Computed values

BaNi(10-11) surface in P6_3/mmc, no spin
functional: GGA-PBE
remark: perhaps lowered by a distortion
surface energy: 0.6 J/m²

PrPt(010) surface in Cmcm
functional: RPBE
adsorption energy of C by RPBE: 3.04 eV

WS2 with 25% MoS2, doped with 10^16.8 cm⁻³ Ta, grown at 800 °C with anion share 1 and 10^−4 bar of hydrogen, annealed at 675 °C
functional: r²SCAN
remark: hydrogen from H2 or its compound with the anion, whichever gives it the lower chemical potential; an upper limit
log10 of the compensating charge per cm³: 12

Mg3As2 in P-4m2
functional: r²SCAN
formation energy: -0.7 eV per atom
experiment: Mg3As2 (phase not stated): formation enthalpy -371.5 kJ/mol (298 K)

LaNi in Cmcm
functional: GGA-PBE
net magnetic moment: 0.0 μB per atom

⅔ F + ⅓ Br on the Si face of 3C-SiC(111) at +2.5% strain
functional: LDA
grafting energy: -1.03 eV per site
electron affinity: 6.06 eV

CsGdO2 in R3m
functional: r²SCAN
net magnetic moment: 0.0 μB per atom

ReAlSi in Pnma
functional: r²SCAN
formation energy: -0.5 eV per atom